DFT results

Q: What does r²SCAN+rVV10 give for In2GeTe4 (space group I-4m2) (remark: doubtful: it includes the strain energy of another functional's geometry)?
A: The ΔEf is -0.17 eV atom⁻¹.